First-principles data

formula & case & functional & binding energy per unit area between the two layers [J/m^2] \\
\hline
In$_{2}$SeS & 2D form, bilayer, 0° twist, Se atop S & PBE+D3(BJ) & 0.185 \\